DFT results

InGaP2 (Cm), -1% biaxial strain in the (001) plane by PET-OMat-S (machine-learned potential) -> strain energy E$_s$ 1.759 meV/atom, average in-plane stress (tensile positive) -1.220 GPa
orthorhombic ZrSi$_3$O$_8$ (No. 42), +3% biaxial strain in the (100) plane by rigid-ion Morse (force field) -> strain energy E$_s$ 15.73 meV/atom, average in-plane stress (tensile positive) 4.067 GPa
CuAu-ordered Ga$_{0.5}$Al$_{0.5}$As (No. 115), +2% uniaxial strain along [001] by r2SCAN -> strain energy E$_s$ 2.450 meV/atom, uniaxial tensile stress (negative in compression) 1.722 GPa
Si3GeSn2 (I-4m2), +4.5% shear strain between [001] and [110] by PBEsol -> strain energy E$_s$ 8.242 meV/atom, shear stress 2.342 GPa
Sn5S3Se7 (Cm), +2.25% shear strain between [010] and [100] by PBE+D3(BJ) -> strain energy E$_s$ 1.185 meV/atom, shear stress 0.681 GPa
Ta$_4$AlC$_3$ MAX phase, -2.4% biaxial strain in the (0001) plane by r2SCAN (remark: doubtful) -> strain energy E$_s$ 24.38 meV/atom
Pb3ZrTi2O9 (Pm), +1.5% shear strain between [100] and [010] by r2SCAN -> strain energy E$_s$ 0.502 meV/atom, shear stress 0.830 GPa
monoclinic TiRu$_2$IrO$_8$ (No. 10), +1.6% uniaxial strain along [100] by r2SCAN+rVV10 (remark: doubtful: it includes the strain energy of another functional's geometry) -> strain energy E$_s$ 2.579 meV/atom